DFT results

TiTaSi2 [Immm], neutral Ta-on-Ti antisite defect, +1% biaxial strain in the (010) plane of the ordered structure, 32-atom supercell, referenced to the pure elements; GGA-PBE; formation enthalpy: 0.69 eV
Li2TaNbO6 [R3], Mg substituting for Li (site 2 of 2), 1 of 8 replaced; GGA-PBEsol; a: 5.153 Å; cell length c: 13.82 Å; mean dopant–neighbour distance over the 6 closest atoms: 2.112 Å; lattice volume change on a per-atom basis: 1.002 %
MoP [P3m1], As substituting for P, 1 of 18 replaced; DFT-LDA; N(E) within ~0.4 eV of EF: 0.405 states/eV per atom
Zn3SeTe2 [P3m1], neutral O interstitial, 36-atom cell, chemical potentials of the pure elements; MACE-MPA-0 (machine-learned potential); formation enthalpy: -0.39 eV
HfTiZr2O8 [C222], neutral O vacancy (next to 1 Ti and 2 Zr), 36-atom simulation cell; r²SCAN; mean outward relaxation of the nearest neighbours around the defect: -0.018 Å; displacement d_max of the most displaced host atom: 0.101 Å
Li3InGa [R3m]; PET-OMAD-S (machine-learned potential); compression modulus: 35 GPa
Sn2GePb [P3m1], (11-20) surface, 6.9 Å film; DFT-LDA (remark: doubtful: it includes the strain energy of another functional's geometry); surface energy γ: 0.52 J/m²
BiInSe3 [R3m], 2D form, number of layers: 1; PBE+D3(BJ); cleaving energy: 0.39 J/m²